{"formula": "Hf(NEtMe)4 adsorbed on dried amorphous SiO2, with strained, exposed Si and 1.4 free OH per nm²", "case": "coverage 0.69 × 10¹⁴ cm⁻², molecular state", "xc": "r2SCAN+rVV10", "remark": "one small patch, and a learned potential made the glass; the surface is metastable, as it has a lower form; at best metastable, as a reacted form is lower in r2SCAN+rVV10", "shortest bond from adsorbate Hf to surface O [Å]": 2.28, "shortest bond from adsorbate N to surface Si [Å]": 1.88, "shortest hydrogen bond (O-H···N, from the surface's H to the acceptor) [Å]": 1.92, "largest change in Hf-N bond length on adsorption [Å]": 0.297, "largest change in C-N bond length on adsorption [Å]": 0.047, "largest change in C-H bond length on adsorption [Å]": -0.016}
{"formula": "HfF₄ adsorbed on the W(110)(2×1)-O surface with O in threefold hollows at 1/2 ML", "case": "coverage 0.88 × 10¹⁴ cm⁻², molecular state", "xc": "vdW-DF2", "shortest bond from adsorbate Hf to surface O [Å]": 2.33}
{"formula": "HfBr₄/(2×2)-O/Ru(0001) with a quarter monolayer of hcp-site O", "case": "coverage 0.99 × 10¹⁴ cm⁻², molecular state", "xc": "vdW-DF2", "remark": "partly dissociated, with a bond stretched by over 18%; a bond of the surface opens", "shortest bond from adsorbate Hf to surface O [Å]": 1.94}
{"formula": "Hf(NMe2)4 adsorbed on amorphous InGaZnO4 with 6.9 OH per nm²", "case": "coverage 0.86 × 10¹⁴ cm⁻², molecular state", "xc": "r2SCAN+rVV10", "remark": "one small patch, and a learned potential made the glass; the surface is metastable, as it has a lower form", "shortest bond from adsorbate Hf to surface O [Å]": 2.16, "shortest bond from adsorbate N to surface Ga [Å]": 1.99, "shortest hydrogen bond (O-H···N, from the surface's H to the acceptor) [Å]": 1.83, "largest change in Hf-N bond length on adsorption [Å]": 0.223, "largest change in C-N bond length on adsorption [Å]": 0.025}